Computed values

Calculations on tetragonal LiMgInSn (space group P4mm) with PBEsol yield a ρ_calc of 5.13 g cm⁻³ and a Fermi-level density of states of 0.34 per eV per atom.
Calculations on rhombohedral Sr4O3(O2) (space group R-3m) with r2SCAN yield a ρ_calc of 4.59 g cm⁻³ and a crystal binding energy relative to isolated atoms of 4.89 eV atom⁻¹.
Calculations on ZnHfN2 (space group P3m1) with r2SCAN+rVV10 yield a ρ_calc of 9.44 g cm⁻³, an energy above the convex hull of competing phases of -66 meV/atom and a crystal binding energy relative to isolated atoms of 5.72 eV atom⁻¹.
Calculations on monoclinic Sr5Ca3Si4 (space group Pm) with r2SCAN yield a ρ_calc of 2.99 g cm⁻³, an energy above the convex hull of competing phases of 4 meV/atom and a crystal binding energy relative to isolated atoms of 3.35 eV atom⁻¹.
With r2SCAN+rVV10, we obtain for orthorhombic Cs2SiP2 (space group Ibam) a ρ_calc of 3.65 g cm⁻³, an energy above the convex hull of competing phases of -110 meV/atom and a crystal binding energy relative to isolated atoms of 3.34 eV atom⁻¹.
Calculations on rhombohedral (NO)(PF6) (space group R3) with optB86b-vdW yield a ρ_calc of 2.68 g cm⁻³ and an energy above the convex hull of competing phases of -18 meV/atom.
With r2SCAN, we obtain for tetragonal BaTc2P2 (space group I4/mmm) a ρ_calc of 6.43 g cm⁻³, an energy above the convex hull of competing phases of 53 meV/atom, a crystal binding energy relative to isolated atoms of 5.15 eV atom⁻¹ and a Fermi-level density of states of 0.64 per eV per atom.
With r2SCAN+rVV10, we obtain for monoclinic Na2HgS2 (space group P2_1/c) a ρ_calc of 4.51 g cm⁻³, an energy above the convex hull of competing phases of 7 meV/atom and a crystal binding energy relative to isolated atoms of 2.74 eV atom⁻¹.
Calculations on hexagonal LiCdIn (space group P-6m2) with r2SCAN yield a ρ_calc of 5.92 g cm⁻³, an energy above the convex hull of competing phases of 42 meV/atom, a crystal binding energy relative to isolated atoms of 1.90 eV atom⁻¹ and a Fermi-level density of states of 0.23 per eV per atom.
Calculations on cubic LiAl2 (space group Fd-3m) with r2SCAN yield a ρ_calc of 1.84 g cm⁻³, an energy above the convex hull of competing phases of 94 meV/atom, a crystal binding energy relative to isolated atoms of 2.96 eV atom⁻¹ and a Fermi-level density of states of 0.37 per eV per atom.
With r2SCAN+rVV10, we obtain for cubic RbBi2 (space group Fd-3m) a ρ_calc of 7.67 g cm⁻³, an energy above the convex hull of competing phases of -54 meV/atom, a crystal binding energy relative to isolated atoms of 2.35 eV atom⁻¹ and a Fermi-level density of states of 0.40 per eV per atom.
With r2SCAN, we obtain for cubic AuBi2 (space group Pa-3) a ρ_calc of 12.03 g cm⁻³, an energy above the convex hull of competing phases of 3 meV/atom, a crystal binding energy relative to isolated atoms of 2.67 eV atom⁻¹ and a Fermi-level density of states of 0.49 per eV per atom.